According to MACE-MPA-0 (machine-learned potential), rhombohedral Cd₂HfSnO₆ in R3 has a ΔHf of -2.08 eV per atom.